{"formula": "AcHO₂", "sg": "P2₁/m, No. 11", "xc": "HSEsol", "electron effective mass [electron masses]": 0.39}